Computed values

r2SCAN meta-GGA predicts that KCa12Si4O18(SO4)2F (space group R-3m) has an n-type DOS effective mass of 0.55 m0, an effective density of states at the conduction band edge at 300 K of 1e+19 cm⁻³, an energy separation between the two lowest conduction bands of 0.61 eV, an effective mass (holes) of 12 m0, a density-of-states mass md* for holes of 16 m0 and a valence band effective density of states Nv at 300 K of 1.6e+21 cm⁻³.
r2SCAN meta-GGA gives K2O7P2Sr (space group P21/c) an E_form of -2.73 eV/atom.
r2SCAN meta-GGA predicts that Zr3Fe4Si4 (space group Immm) has a C11 of 277 GPa, a C12 of 99.2 GPa, a C13 of 85.2 GPa, a C22 of 274 GPa, a C23 of 65.0 GPa and a C33 of 316 GPa.
r2SCAN meta-GGA predicts that AgLuPb (space group P-62m) has a real dielectric function ε1(633 nm) of 11 and an optical dielectric constant (imaginary part, 633 nm) of 22.
r2SCAN meta-GGA gives AuCu8 (space group I4/mmm) a modulus of elasticity in shear of 53.6 GPa, a Young modulus of 145 GPa, a Poisson's ratio of 0.35, a density ρ of 10.7 g/cm^3, a hydrostatic bulk modulus of 163 GPa and a universal anisotropy factor AU of 1.3.
r2SCAN+SOC gives HgZnS2 (space group P-4m2) a valence-band spin splitting of 2 meV, a valence-band spin-splitting coefficient α of 0.19 eV Å and a CB spin splitting of 0.00 meV.
r2SCAN meta-GGA gives Ag3Au2Zn (space group Cmmm) a computed VBM–CBM gap of 0.00 eV.
r2SCAN+rVV10 predicts that Au5Bi2Sb2 (space group C2/m) has an interband part of Im ε(ω) at a photon energy of 3 eV of 11 and an interband part of Im ε(ω) at a photon energy of 5 eV of 5.5.
r2SCAN meta-GGA gives NiRuTi4 (space group P4/mmm) a real dielectric function ε1(633 nm) of 4.3 and an optical dielectric constant (imaginary part, 633 nm) of 29.
r2SCAN+U gives C2FeLi6MnO14P2 (space group Pm) a minimum C–O interatomic distance of 1.27 Å, a minimum P–O interatomic distance of 1.52 Å, a minimum Li–O interatomic distance of 1.86 Å, a minimum Fe–O interatomic distance of 2.03 Å and a minimum Mn–O interatomic distance of 2.06 Å.
r2SCAN meta-GGA predicts that CuGaLa (space group C2/m) has a C11 of 84.7 GPa, a C12 of 45.1 GPa, a C13 of 27.7 GPa, a C22 of 138 GPa, a C23 of 44.1 GPa and a C33 of 101 GPa.
r2SCAN meta-GGA predicts that Hf3OZr6 (space group Cmc21) has a worst-axis resistivity scaling figure of merit ρ0 × λ of 44.5 ×10⁻¹⁶ Ω m².
r2SCAN meta-GGA predicts that Ag2Ge4Sr3 (space group C2/m) has a C44 of 35.1 GPa, a C55 of 36.2 GPa, a C66 of 33.4 GPa, a C15 of -9.7 GPa, a C25 of -12.2 GPa and a C35 of -14.0 GPa.
r2SCAN+U predicts that LiO7PV2 (space group P21) has an EFG Vzz (Li) of 0.15 ×10²¹ V/m², a Li-site field-gradient asymmetry parameter of 0.93, an absolute value of the nuclear quadrupole coupling constant of lithium of 0.146 MHz, a maximum lithium nuclear quadrupole resonance (NQR) frequency of 0.082 MHz, an EFG Vzz (P) of -1.82 ×10²¹ V/m² and a P-site field-gradient asymmetry parameter of 0.33.
r2SCAN+rVV10 gives C13H16BNO2 (space group C2/c) an atomic volume of 9.4 Å^3/atom.
r2SCAN meta-GGA predicts that F6NaSiTl (space group P312) has an average electron effective mass of 1.00 m0.
r2SCAN meta-GGA gives Ba2Cu3F2O4 (space group I4/mmm) an E_form of -2.06 eV/atom.
r2SCAN meta-GGA predicts that CrH7K3 (space group Fmm2) has an average electron effective mass of 1.50 m0.
r2SCAN+rVV10 predicts that CsS3TlV (space group P-1) has a minimum V–S interatomic distance of 2.15 Å, a minimum Tl–S interatomic distance of 2.95 Å and a minimum Cs–S interatomic distance of 3.50 Å.
r2SCAN meta-GGA predicts that Cu6HfSc (space group Pmm2) has an EFG Vzz (Sc) of 1.56 ×10²¹ V/m², a Sc-site field-gradient asymmetry parameter of 0.22, an absolute value of the nuclear quadrupole coupling constant of scandium of 8.29 MHz, a maximum scandium nuclear quadrupole resonance (NQR) frequency of 1.77 MHz, an EFG Vzz (Hf) of 9.85 ×10²¹ V/m² and a Hf-site field-gradient asymmetry parameter of 0.57.
r2SCAN meta-GGA gives AuSc4Zn3 (space group P4/mmm) an interband part of Im ε(ω) at a photon energy of 0.5 eV of 84, an interband part of Im ε(ω) at a photon energy of 0.75 eV of 32, an interband part of Im ε(ω) at a photon energy of 1 eV of 15, an interband part of Im ε(ω) at a photon energy of 1.25 eV of 16, an interband part of Im ε(ω) at a photon energy of 1.5 eV of 18 and an interband part of Im ε(ω) at a photon energy of 2 eV of 13.
r2SCAN meta-GGA predicts that AlCaRhSi2 (space group I-4m2) has a n(Rh 4d) per atom summed over filled states of 8.5, an occupied Rh 4d band center relative to the Fermi level of -2.81 eV, a n(Al 3p) per atom summed over filled states of 2.3, an occupied Al 3p band center relative to the Fermi level of -4.45 eV, a n(Si 3p) per atom summed over filled states of 3.2 and an occupied Si 3p band center relative to the Fermi level of -3.47 eV.
r2SCAN meta-GGA gives Co2In5Nb4 (space group P2/m) a worst-axis resistivity scaling figure of merit ρ0 × λ of 57.7 ×10⁻¹⁶ Ω m².
r2SCAN+rVV10 predicts that AuBrClRb3 (space group P21/m) has a n(Cl 3p) per atom summed over filled states of 5.8 and an occupied Cl 3p band center relative to the valence band maximum of -1.95 eV.